Q: What does HSE06 on r2SCAN geometries give for a Ga atom (bonded to 5 O; 3.93 Å from the defect) at an O vacancy (charge 0; the missing O was bonded to 2 In and 1 Ga; nearest metals In at 1.4 Å, Ga at 1.7 Å, In at 2.2 Å, Ga at 3.7 Å and Ga at 3.7 Å) in amorphous InGaZnO4 (remark: such values missed their lab check; a learned potential made the glass)?
A: The ⁷¹Ga quadrupole coupling constant (C_Q) is 15.6 MHz.